DFT results

MFM capacitor at V = 0 (film: Pca21 ZrO2 (111), both electrodes: Ru (0001)), 6 cation planes thick, hcp Ru strained to fit the film, abrupt single-domain model, polarization counted from cubic fluorite, with 1 O removed for each outermost cation at its top interface; PBEsol with a finer k-mesh on r2SCAN+rVV10 geometries (remark: not checked against measurements); energy difference between the polarities (polarized up minus down): 0.28 J/m²
shorted capacitor of wurtzite Al0.67Sc0.33N (0001) on Pt(111) and under W-ended WN(0001), 8 cation planes thick, ordered alloy with zigzag chains of the rarer cation, fcc Pt and NiAs-type WN strained to fit the film, abrupt single-domain model; PBEsol with a finer k-mesh on r2SCAN+rVV10 geometries (remark: not checked against measurements); energy difference between the polarities (polarized up minus down): 2.11 J/m²
MFM capacitor at V = 0 (film: Pca21 Hf0.5Zr0.5O2 (111), both electrodes: Ru (0001)), 6 cation planes thick, ordered alloy, hcp Ru strained to fit the film, abrupt single-domain model, polarization counted from cubic fluorite, with Mo in place of all the outermost cations and 1 O added for each outermost cation at its top interface; LDA on r2SCAN+rVV10 geometries (remark: not checked against measurements); energy difference between the polarities (polarized up minus down): -0.78 J/m²
MFM capacitor at V = 0 (film: Pca21 ZrO2 (001), both electrodes: Mo (110)), 8 cation planes thick, bcc Mo strained to fit the film, abrupt single-domain model, polarization counted from cubic fluorite, with 1 O removed for each outermost cation at its top interface; RPBE on r2SCAN+rVV10 geometries (remark: not checked against measurements; an energy is sensitive to the k-mesh); energy difference between the polarities (polarized up minus down): 0.27 J/m²
shorted capacitor of wurtzite Al0.67Sc0.33N (0001) on Pt(111) and under Ti(0001), 8 cation planes thick, ordered alloy with zigzag chains of the rarer cation, fcc Pt and hcp Ti strained to fit the film, single domain; PBEsol with a finer k-mesh on r2SCAN+rVV10 geometries (remark: not checked against measurements; an electrode reconstructed; an interface reacted); energy difference between the polarities (polarized up minus down): 2.35 J/m²